crystal & case & theory & remark & quadrupole coupling C_Q of ⁶⁷Zn [MHz] & field-gradient asymmetry η \\
\hline
glassy InGaZnO$_4$ & Zn atom (bonded to 3 O and 1 H; to 4 O without the defect; 1.77 Å from the defect) at an O vacancy holding one H (charge +1; as H on metal; the missing O was bonded to 2 Ga and 1 Zn; nearest metals Ga at 1.8 Å, Zn at 2.0 Å, Ga at 2.8 Å, In at 2.9 Å and In at 3.4 Å) & DFT-r2SCAN & such values missed their lab check; a learned potential made the glass; includes a lasting rearrangement of the glass & -29.5 & 0.59 \\